Computed values

Q: What does r²SCAN+rVV10, without spin-orbit coupling, over all directions give for Mg₂GeS₄ (Fd3̄m, #227)?
A: The me* is 0.19 m₀.

Task: estimate the HSE06 with spin-orbit coupling where it matters result for PbLa₄SnS₈ (I4̄, #82) (carriers: electrons).
Answer: me* 0.56 m₀

Task: estimate the r²SCAN, over all directions result for Na₂BaAgCd₂P₃ (C222₁, #20).
Answer: me* 0.11 m₀

Q: What does r²SCAN, without spin-orbit coupling, over all directions give for Zn₂SnSiN₄ (Pc, #7)?
A: The me* is 0.23 m₀.

Q: What does r²SCAN, over all directions give for Sn4Ge4SeS7 (P21)?
A: The me* is 0.40 m₀.

Task: estimate the HSE06 with spin-orbit coupling where it matters, over all directions result for ZnBe₅Te₆ (P3m1, #156).
Answer: me* 0.44 m₀

Task: estimate the r²SCAN+rVV10, without spin-orbit coupling, over all directions result for Bi₂HfO₄S (Pc, #7).
Answer: me* 0.32 m₀

Q: What does HSE06 with spin-orbit coupling where it matters, over all directions give for NaBiSe₂ (C2/c, #15) (carriers: electrons)?
A: The me* is 0.16 m₀.